Compound; Space group; Method; Result
Ca(N3)2; Fddd; r2SCAN meta-GGA; "electron density of states mass 1.0 m_e; effective density of conduction states at 300 K 2.5e+19 per cm³; distance to the next conduction band 0.54 eV; hole mass 5.0 m_e; hole density of states mass 13 m_e; effective density of valence states at 300 K 1.2e+21 per cm³"
LaFe2Br8; Cm; r2SCAN+U+rVV10; "electron density of states mass 15 m_e; effective density of conduction states at 300 K 1.4e+21 per cm³; distance to the next conduction band of its spin 0.00 eV; hole mass 19 m_e; hole density of states mass 8.0 m_e; effective density of valence states at 300 K 5.7e+20 per cm³"
molybdenum oxide MoO3; Pc; r2SCAN+rVV10; "electron density of states mass 5.8 m_e; effective density of conduction states at 300 K 3.5e+20 per cm³; distance to the next conduction band 0.02 eV; hole mass 3.9 m_e; hole density of states mass 4.7 m_e; effective density of valence states at 300 K 2.5e+20 per cm³"
rhodium plutonium fluoride RhPuF6; R-3; r2SCAN meta-GGA; "electron density of states mass 3.3 m_e; effective density of conduction states at 300 K 1.5e+20 per cm³; distance to the next conduction band of its spin 0.03 eV; distance to the conduction bottom of the other spin 0.25 eV; hole density of states mass 23 m_e; effective density of valence states at 300 K 2.7e+21 per cm³"
C2H6CsNO4S2; P2_1/c; r2SCAN+rVV10; "electron density of states mass 0.56 m_e; effective density of conduction states at 300 K 1e+19 per cm³; distance to the next conduction band 0.57 eV; hole mass 7.1 m_e; hole density of states mass 8.9 m_e; effective density of valence states at 300 K 6.7e+20 per cm³"
magnesium iron niobium oxide MgFe2NbO6; P1; r2SCAN+U; "electron density of states mass 8.8 m_e; effective density of conduction states at 300 K 6.6e+20 per cm³; distance to the next conduction band of its spin 0.01 eV; distance to the conduction bottom of the other spin 0.84 eV; hole density of states mass 22 m_e; effective density of valence states at 300 K 2.6e+21 per cm³"
C10H14O5; P-1; r2SCAN+rVV10; "electron density of states mass 14 m_e; effective density of conduction states at 300 K 1.4e+21 per cm³; distance to the next conduction band 0.05 eV; hole mass 12 m_e; hole density of states mass 8.9 m_e; effective density of valence states at 300 K 6.7e+20 per cm³"
barium lead manganese bromide BaPb2MnBr8; P2/m; r2SCAN+U+rVV10; "electron density of states mass 1.9 m_e; effective density of conduction states at 300 K 6.4e+19 per cm³; distance to the next conduction band of its spin 0.08 eV; hole mass 1.2 m_e; hole density of states mass 1.5 m_e; effective density of valence states at 300 K 4.6e+19 per cm³"
ytterbium bromide YbBr3; R-3; r2SCAN+rVV10; "electron density of states mass 8.3 m_e; effective density of conduction states at 300 K 6e+20 per cm³; distance to the next conduction band of its spin 4.40 eV; hole mass 2.5 m_e; hole density of states mass 4.2 m_e; effective density of valence states at 300 K 2.1e+20 per cm³"
cesium silicide CsSi; P-43n; r2SCAN meta-GGA; "electron density of states mass 2.4 m_e; effective density of conduction states at 300 K 9.1e+19 per cm³; distance to the next conduction band 0.00 eV; hole mass 7.5 m_e; hole density of states mass 11 m_e; effective density of valence states at 300 K 9.3e+20 per cm³"
C16H13N3O4; P-1; r2SCAN+rVV10; "electron density of states mass 13 m_e; effective density of conduction states at 300 K 1.1e+21 per cm³; distance to the next conduction band 0.02 eV; hole mass 6.9 m_e; hole density of states mass 7.0 m_e; effective density of valence states at 300 K 4.6e+20 per cm³"
intermetallic Sm3Au3Bi4; I-43d; r2SCAN+rVV10; "electron density of states mass 0.61 m_e; effective density of conduction states at 300 K 1.2e+19 per cm³; distance to the next conduction band 0.00 eV; hole mass 1.2 m_e; hole density of states mass 7.0 m_e; effective density of valence states at 300 K 4.7e+20 per cm³"
silver neptunium iodide Ag2NpI6; R3; r2SCAN+rVV10; "electron density of states mass 8.2 m_e; effective density of conduction states at 300 K 5.9e+20 per cm³; distance to the next conduction band of its spin 0.00 eV; hole mass 3.0 m_e; hole density of states mass 6.4 m_e; effective density of valence states at 300 K 4.1e+20 per cm³"
HgV2O6; Pbca; r2SCAN meta-GGA; "electron density of states mass 7.0 m_e; effective density of conduction states at 300 K 4.6e+20 per cm³; distance to the next conduction band 0.00 eV; hole mass 1.7 m_e; hole density of states mass 1.7 m_e; effective density of valence states at 300 K 5.7e+19 per cm³"
Na2Hg(SO4)2; C2/c; r2SCAN meta-GGA; "electron density of states mass 0.71 m_e; effective density of conduction states at 300 K 1.5e+19 per cm³; distance to the next conduction band 0.76 eV; hole mass 2.2 m_e; hole density of states mass 3.6 m_e; effective density of valence states at 300 K 1.7e+20 per cm³"
rubidium calcium uranium selenide Rb3Ca2USe6; C2/m; r2SCAN+rVV10; "electron density of states mass 7.1 m_e; effective density of conduction states at 300 K 4.7e+20 per cm³; distance to the next conduction band of its spin 0.00 eV; hole density of states mass 22 m_e; effective density of valence states at 300 K 2.5e+21 per cm³; distance to the next valence band of its spin 0.28 eV"